## MnP-type RhAs
r²SCAN results
B0: 172 GPa